First-principles data

* RuO(chd) adsorbed on Ru(10-15), chd: 1,3-cyclohexadiene: optB88-vdW//rev-vdW-DF2 (remark: the same calculation in rev-vdW-DF2 missed its lab check) formation energy (against Ru(s), CH4(g), H2O(g) and H2(g)) 3.67 eV
* gas-phase reaction W(NtBu)2(NMe2)2 + SiH4 → W(NtBu)2H(NMe2) + SiH3(NMe2): PBE0-D3(BJ) (remark: not checked against measurements) reaction enthalpy at 298 K 23.9 kJ/mol, reaction entropy at 298 K and 1 bar 34 J/(mol K)
* gas-phase dissociative ionization e⁻ + InMe2(OSiMe3) → InMe2 + OSiMe3⁺ (rearranged) + 2 e⁻: PBE0-D3(BJ)//ωB97X-D3(BJ) (remark: not checked against measurements) thermochemical threshold energy at 0 K 10.06 eV
* gas-phase reaction WOCl3 → WCl3 + O: CCSD(T)//PBE0-D3(BJ) (remark: not checked against measurements) reaction enthalpy at 298 K 675.5 kJ/mol